DFT results

| formula | space group | system | theory | remark | result |
|---|---|---|---|---|---|
| reaction [Fe(NO3)(H2O)5]⁺ + NO3⁻ ⇌ [Fe(NO3)2(H2O)3] + 2 H2O in aqueous solution | - | ligand, in any protonation state: nitrate | LC-ωPBE-D3(BJ)/SMD//B3LYP-D4 with no outer waters | the same calculation in ωB97M-V/SMD missed its lab check; the method's mean absolute error on like measurements is 10.4 log units | base-10 logarithm of the binding constant K at 25 °C 2.7 |
| 4H-SiC | P63mc | As on Si's site next to Mg on Si's site, 4H polytype, charge +1, spin 1, on the hexagonal site of Si and the quasi-cubic site of Si, about Cs symmetry, nucleus: C with 3 Si at 1.84 to 1.85 Å and 1 Mg at 2.11 Å, 3.49 Å from the atom with the most spin, mean of 2 alike | HSE06 | - | principal ¹³C hyperfine coupling constant of smallest magnitude 0.50 MHz; principal ¹³C hyperfine coupling constant of intermediate magnitude -1.48 MHz; ¹³C hyperfine tensor eigenvalue with the largest absolute value 51.9 MHz; part of the ¹³C hyperfine constant a_iso due to core-electron spin polarization -21.2 MHz |
| exchange reaction SiH2I2(g) + SiCl(CH3)3(g) → SiHClI2(g) + SiH(CH3)3(g) | - | - | PBE0-D3(BJ)//ωB97X-D3(BJ) | not checked against measurements | activation enthalpy ΔH‡ at 298 K for the singlet pathway from isolated reactants 158.5 kJ/mol |
| AlN(10-10), with one OH on each top Al and one H on each top N | - | N atom (in C8H25HfN4; bonded to H, 2 C and Hf) of reacted Hf(NMe2)4 (split into C6H18HfN3 (on O) and C2H7N (with H from the slab, with no bond to the surface)), coverage 1.08 per nm² | PBEsol ΔSCF on r²SCAN+rVV10 geometries | not checked against measurements; the surface is metastable, as it has a lower form; other products may be lower | ΔEB(N 1s) vs. N bonded to 2 C and 1 Hf in Hf(NMe2)4(g) 1.05 eV |
| bare (10-10)-oriented GaN surface | - | ordered monolayer of the carboxylic acid C9H18O2 (R-COOH → RCOO* + H*, R = octyl, H* on a surface anion) | BEEF-vdW on rev-vdW-DF2 geometries | not checked against measurements; a small difference, which magnifies errors | reaction energy per additional molecule as coverage goes from 2.43 to 3.04 nm⁻² (negative if favourable) -4.1 eV; reaction energy per additional molecule as coverage goes from 3.04 to 4.06 nm⁻² (negative if favourable) -2.4 eV |
| Mo Σ7 (321)[-111] symmetric tilt GB (bcc) containing Rh | - | most stable site, one solute atom per 0.93 nm² | r2SCAN | - | closest Rh-Mo separation at the solute atom 2.50 Å; QTAIM charge of the Rh solute -1.06 e; Voronoi volume VV of solute Rh 15.3 Å³ |
| reaction Ru(C6H6)(chd)* → Ru(cyclo[CH2CHCHCHCHCH])(C6H6)* + H* on Al-terminated RuAl(100) precovered with 4.3 C2H5 per nm² | - | 1.61 nm² cell, chd: 1,3-cyclohexadiene | harmonic transition-state theory on RPBE//rev-vdW-DF2 | may be too fast, as any rise to the separated fragments isn't counted | base-10 logarithm of the reaction probability per incident gas molecule at 300 °C, if not blocked by the layer -27.5 |
| TiSi2 | Cmcm | La solute, rich limits set by the pure elements or spontaneous vacancies, ignoring other compounds | PBEsol on r²SCAN geometries | the same calculation in r2SCAN missed its lab check | equilibrium activation energy for diffusion by the Si vacancy mechanism, relative to its most stable site (Ti-rich limit) 0.17 eV; equilibrium activation energy for diffusion by the Si vacancy mechanism, relative to its most stable site (Si-rich limit) 3.70 eV |
| Cl replacing O in the TiN(001)/m-HfO2(010)/TiN(001) stack with 3.7 additional O per square nanometre | - | 10.2 Å from the electrode's outer plane at interface 1, in the monoclinic HfO2, at a site bonded to 3 Hf, 9.4×10¹³ per cm² | r2SCAN | one site in one model | defect charge q for the Fermi level at that of the electrode 1 e; number of electrons transferred from the defect to the electrode (Bader) 0.62; atoms-in-molecules (AIM) net charge on the chlorine atom -0.69 e; shortest interatomic distance from the Cl atom to a bonded neighbor, Hf 2.400 Å |
| aqueous-phase rupture of the Ge–O linkage in Ge(OH)F2-OSiH3, a cluster mimicking the oxide on SiGe, by HF in the presence of H3O⁺ | - | 3 further explicit waters, etchant at 1 mol/L, its parts already together, associative path | PBE0-D3(BJ)/SMD//B3LYP-D4 | this method missed its lab check; the change with temperature is unreliable | log10 k (Eyring, per bond, k in s⁻¹, 80 °C, 1 M preassociated etchant) 5.7 |
| gas-phase reaction MoOCl4 + SiH3OSiOSiH3 → MoO(SiCl(OSiH3)2)Cl3 | - | second reactant: a molecular model of a twofold Si, which is a silylene; surface modeled: silica | ωB97M-V//ωB97X-D3(BJ) | not checked against measurements | activation enthalpy ΔH‡ at 298 K for the singlet pathway from isolated reactants -50.9 kJ/mol |
| amorphous In-Ga oxide (In:Ga = 2:1) | - | O atom (bonded to 3 In; 2.36 Å from the defect) at interstitial H (charge -1; as H on metal; nearest metals In at 1.9 Å, In at 2.0 Å, In at 2.3 Å, Ga at 3.2 Å and In at 3.3 Å) | r2SCAN | not checked against measurements; a learned potential made the glass; usually not the lowest form at this charge; without the cell's charged background, about 0.2 eV higher per unit of positive charge; with the core hole its sign may differ | O 1s binding energy shift without final-state effects, relative to the O average in the defect-free film -0.68 eV; initial-state O 1s core-level binding energy shift relative to the same atom in the defect-free structure -0.23 eV |
| Ti2AlC | P63/mmc | Re migration by the vacancy mechanism, on Al's site, paired with a vacancy of Al | optB86b-vdW on r²SCAN geometries | not checked against measurements | impurity–vacancy binding energy (positive if attractive) 0.18 eV |
| diamond cubic Si | Fd-3m | Au on Si's site next to interstitial Li, charge +1, spin 3/2, about C3v symmetry, nucleus: Si with 4 Si at 2.34 to 2.40 Å and 1 Li at 2.45 Å, 4.02 Å from the atom with the most spin, mean of 3 alike | HSE06 | the ground state is unsure; the isotropic part lacks core polarization | smallest-magnitude principal value of the ²⁹Si hyperfine tensor 0.17 MHz; intermediate-magnitude principal value of the ²⁹Si hyperfine tensor 0.27 MHz; silicon-29 hyperfine interaction along the principal axis of strongest coupling -5.05 MHz |
| amorphous Ga-Zn oxide (Ga:Zn = 1:1) | - | O atom (bonded to 2 Ga and 1 Zn; 3.49 Å from the defect) at interstitial H (charge -1; as a hydroxyl; nearest metals Zn at 2.2 Å, Zn at 2.3 Å, Ga at 2.4 Å, Ga at 2.5 Å and Zn at 2.6 Å) | LAK on r²SCAN geometries | such values missed their lab check; a learned potential made the glass; metals trap two of the electrons; includes a lasting rearrangement of the glass; the sign means little, as η is near 1 | ¹⁷O C_Q 4.56 MHz |
| Ir(C2H4)–acac bond cleavage in Ir(C2H4)(acac)*, leaving Ir(C2H4)* and acac*, on Ir(100) | - | acac: acetylacetonate | RPBE//rev-vdW-DF2 | the saddle is mainly another motion than the bond's breaking | forward activation barrier from the adsorbed reactant 0.20 eV |
| (2×1)-reconstructed Ge(100) carrying one H on every dimer atom | - | etch step (*Ge)2GeBr2 + Br(g) → (*Ge)GeBr3 + *Ge• (Br• breaking the Ge-Ge back bond; once the site has reacted with 1 HBr), 1.28 nm² cell | RPBE//r²SCAN+rVV10 | r2SCAN+rVV10 missed its lab check on barriers; a barrierless path may exist; its electronic state is in doubt; semilocal DFT tends to lower or remove radicals' barriers; the path was followed in a higher electronic state; the saddle covers only part of the step | activation energy Ea, referenced to the adsorbed state -0.01 eV; backward barrier from an intermediate 0.29 eV; overall activation energy, taken as the largest climb from any state to a later one 0.01 eV |
| formation of adsorbed 1,5-cyclooctadiene and O* from cyclo[CH(O)CH2CH2CHCHCH2CH2CH]* on Rh(100) | - | cod: 1,5-cyclooctadiene | RPBE//rev-vdW-DF2 | - | forward activation barrier from the adsorbed reactant 0.82 eV |
| aqueous-phase Si–O bond cleavage of Si(NH2)(OH)2–OSiH3 (silicon oxynitride cluster) by OH⁻ in the presence of N(CH3)4⁺ | - | 3 further explicit waters, etchant at 1 mol/L, its parts already together, associative path | ωB97M-V/SMD//B3LYP-D4 | this method missed its lab check | reactant complex (RC) electronic energy relative to infinitely separated reactants -88.7 kJ/mol; ΔE‡_el (separated reactants → TS1, Si-O bond formation) -33.9 kJ/mol; electronic energy of INT1 (adduct) relative to the isolated reactants -84.4 kJ/mol; Eel(TS2, H transfer) − Eel(separated reactants) -64.7 kJ/mol; E_elec rel. to isolated reactants (2nd intermediate, adduct) -91.7 kJ/mol; electronic energy ΔE of the third TS (transfer of H) measured from the isolated reactants -85.7 kJ/mol |
| Ga solute atom at a CSL interface of Mo(110) and Ru(0001) | - | one solute atom per 1.05 nm², matched at 15:16 surface cells, rotated by 24.7°, Ru strained by 3% and 0.9% | PBEsol | the same calculation in r2SCAN missed its lab check; an idealized interface, with no sites tried inside the Ru | Rice-Wang change in work of separation per solute atom, solute on the Mo fracture surface (negative if embrittling) -0.77 eV |
| cleavage of the Si–Si bond in the Si cluster model Si(OH)3-Si(SiH3)3 by aqueous HF2⁻ | - | 3 further explicit waters, etchant at 1 mol/L, associative path | ωB97M-V/SMD//B3LYP-D4 | this method missed its lab check; the change with temperature is unreliable | free energy of activation ΔG_act (80 °C, max. rise from reactants or any prior minimum) 52.7 kJ/mol; per-bond log10 TST rate (rate in s⁻¹) for 1 M etchant at T = 80 °C 5.1 |
| SiH3(NiPr2) on hydroxylated wurtzite-phase ZnO(0001) carrying 5.6 μ-OH groups per nm² | - | coverage 0.92 per nm², intact | RPBE-D3//r²SCAN+rVV10 | not checked against measurements; the slab has an unscreened polarization field; at best metastable, as a reacted form is lower in r2SCAN+rVV10; a bond of the surface opens | ΔE_ads (negative means binding) -1.58 eV |
| monoclinic ZrO2 | P21/c | Mn_Zr, net spin 4 μB at charge +1 and 3 μB at charge 0 | HSE06 | the spin is unsure; the host also self-traps holes; such energies were too low in their lab check | vertical valence-band-to-defect transition energy, initial charge +1 1.83 eV |
| HfO2:Ce (Pca2₁, Ce on 12.5% of cation sites) | - | (001) film at 0% biaxial strain, one quasi-random Hf28Ce4O64 cell, uniform polarization reversal through the tetragonal structure | PBEsol | not checked against measurements | polarization switching barrier 56.0 meV per formula unit; reaction energy of polarization switching, E_final − E_initial, without dopant rearrangement 3.4 meV per formula unit; c-axis spontaneous polarization, half the polarization change on switching 48.7 μC cm⁻² |
| Ru(0001), with a quarter layer of O in hcp hollows (2×2) | - | band of the antisymmetric deformation of CH3 bonded to N (the lower in wavenumber of 2 such; one mode per cell) at the reacting site after the step Ti(NMe2)4 → Ti(NMe2)3* + NMe2*, 1.0 nm² cell | r²SCAN+rVV10 | not checked against measurements; the product may have lower forms | per-cell infrared absorption intensity for light polarized normal to the surface 0.0 km/mol |
| Al3Sc | Pm-3m | Y on Al's site | RPBE on r²SCAN geometries | not checked against measurements | Y impurity formation energy, referenced to bulk Y and bulk Al 1.65 eV |
| cubic Y2O3 | - | Bi_Y, charge -2, on the Y site with 6 O at 2.25 to 2.33 Å, atom: O with 3 Y at 2.13 to 2.23 Å, 3.4 Å from the defect | r2SCAN | - | net Bader charge on O in the ground state -1.43 e; change in O Bader charge relative to the perfect crystal 0.04 e |
| baddeleyite-type HfO2 | - | C_O-Ti_Hf complex, charge -1, spin 1/2, on the O site with 4 Hf at a mean 2.20 Å, about C1 symmetry, nucleus: O with 3 Hf at 2.11 to 2.18 Å and 1 Ti at 2.31 Å, 2.55 Å from the atom with the most spin | HSE06 | this charge is never the stable one | ¹⁷O HFC principal value Aii (lowest in magnitude) -17.8 MHz; oxygen-17 hyperfine interaction tensor eigenvalue with the middle absolute value -18.4 MHz; largest-magnitude principal value of the ¹⁷O hyperfine tensor -48.6 MHz; core-polarization contribution to the ¹⁷O isotropic hyperfine coupling constant 8.03 MHz |
| the gas-phase protolysis Sc(CH3O)Br2 + CH3OH → Sc(CH3O)2Br + HBr | - | - | PBE0-D3(BJ)//ωB97X-D3(BJ) | the same calculation in ωB97M-V missed its lab check on transition metals' reaction enthalpies | H(products) − H(reactants) at 298 K 33.0 kJ/mol |
| O/Al(110) at a coverage of 4.4 atoms/nm² | - | recoil ejection of AlO from the surface, kick along the outward normal to the group AlO as a whole with ligands that it shared with its neighbours, which has 1 Al-Al, 3 Al-O and 1 O-Al bonds to the surface and whose Al lies 0.94 Å below the highest atom, 0.90 nm² cell at 0 K, one trajectory after a recoil of 11.85 eV, the departing fragment being the kicked atoms with any ligands that hung on them, less any that have broken away | r²SCAN molecular dynamics | - | magnetic moment within the departing fragment's atomic spheres at 108.25 fs 0.00 Bohr magnetons; magnetic moment within the departing fragment's atomic spheres at 178.38 fs 0.00 Bohr magnetons; magnetic moment within the departing fragment's atomic spheres at 206.05 fs 0.04 Bohr magnetons; magnetic moment within the departing fragment's atomic spheres at 235.59 fs 0.00 Bohr magnetons; magnetic moment within the departing fragment's atomic spheres at 259.22 fs 0.00 Bohr magnetons |
| a-InGaZnO (In:Ga:Zn = 10:1:1) | - | In atom (bonded to 5 O; 3.03 Å from the defect) at an O vacancy holding two H (charge 0; as two H on metals; the missing O was bonded to 3 In and 1 Ga; nearest metals Ga at 1.8 Å, In at 2.3 Å, In at 2.4 Å, In at 2.5 Å and In at 3.6 Å) | r2SCAN | not checked against measurements; a learned potential made the glass; includes a lasting rearrangement of the glass; with the core hole its sign may differ | In 1s binding energy shift without final-state effects, relative to the In average in the defect-free film -0.43 eV; initial-state In 1s core-level binding energy shift relative to the same atom in the defect-free structure -0.11 eV |
| IrCl(CO)3* dissociation to Ir(CO)3* and Cl* on the Al/Ir-terminated IrAl(110) surface at a preadsorbed CH3 coverage of 5.9 nm⁻² | - | 1.02 nm² cell | RPBE//rev-vdW-DF2 | the saddle has no imaginary mode on a rigid slab | forward activation barrier from the adsorbed reactant 0.50 eV; ETS relative to the gas-phase reactant 0.21 eV |